1. (1 1 2) ZnY₂ surface (Pnma, No. 62): r²SCAN electron work function 3.4 eV
2. (1 0 1) Pt₅Si₃ surface (Pbam, No. 55): r²SCAN electron work function 4.8 eV
3. (1 1 7) Al₁₉Ti₃Zr₂Sc₄ surface (Pmmm, No. 47): r²SCAN electron work function 4.2 eV
4. (202̄5) PbPd₄ surface (R3̄m, No. 166): r²SCAN electron work function 4.7 eV
5. (213̄0) TaAl₂S₆ surface (P3̄1m, No. 162): r²SCAN+D4 electron work function 6.2 eV
6. (3 1 0) cubic antiperovskite copper palladium nitride surface: r²SCAN electron work function 4.7 eV
7. (0001) PtTe₈ surface (R3̄, No. 148): r²SCAN+rVV10 electron work function 4.9 eV
8. (112̄4) Al₁₉Ir₈Li₉ surface (P3̄1m, No. 162): r²SCAN electron work function 4.1 eV